Calculated properties

1. an O vacancy in amorphous In-W oxide (In:W = 5:1): DD-PBE0 (remark: a learned potential made the glass; leaves out levels buried in the valence band) site-to-site spread (SD) of the occupied defect Kohn-Sham eigenvalue, charge state 0 0.40 eV
2. one H atom captured in an O vacancy in a-InGaSnO_x (In:Ga:Sn = 4:1:1): DFT-HSE06 (remark: a learned potential made the glass; not checked against measurements; leaves out levels buried in the valence band; some of its traps are shallow in r2SCAN, and may ionise in a larger cell) site-to-site spread (SD) of the occupied defect Kohn-Sham eigenvalue, charge state -1 0.32 eV
3. H at an O vacancy site in amorphous Sn Zn oxide with Sn and Zn in the atomic ratio 1:1: DD-PBE0 (remark: a learned potential made the glass; not checked against measurements; leaves out levels buried in the valence band; some of its traps are shallow in r2SCAN, and may ionise in a larger cell) site-to-site spread (SD) of the occupied defect Kohn-Sham eigenvalue, charge state -1 0.48 eV
4. an O vacancy holding one H in amorphous In-Si-Zn oxide (In:Si:Zn = 3:1:2): DFT-r2SCAN (remark: a learned potential made the glass; not checked against measurements; leaves out levels buried in the valence band; some of its traps are shallow in r2SCAN, and may ionise in a larger cell) site-to-site spread (SD) of the occupied defect Kohn-Sham eigenvalue, charge state -1 0.26 eV